Computed values

Crystal, Space group, Functional, Result
BiI, P63/mmc, r²SCAN+D3(BJ), Fermi velocity averaged over the Fermi surface 4.919 10⁵ m/s
Li2Pt, "P6/mmm, #191", r2SCAN, Fermi velocity averaged over the Fermi surface 8.779 10⁵ m/s; Hill shear modulus 30.52 GPa; polycrystalline Young's modulus (Hill) 79.85 GPa; single-crystal elastic constant C11 99.53 GPa; single-crystal elastic constant C12 35.67 GPa; single-crystal elastic constant C13 38.71 GPa